YSc4AlN6 (No. 12); HSE06; calculated largest eigenvalue gap in the neighborhood of the Fermi level 1.252 eV; calculated energy separation between the highest filled and lowest empty states 1.252 eV
K2SnSe3 (No. 2), neutral Sn vacancy defect, supercell size: 36 atoms; DD-r2SCANH; calculated largest eigenvalue gap in the neighborhood of the Fermi level 3.097 eV; calculated energy separation between the highest filled and lowest empty states 3.097 eV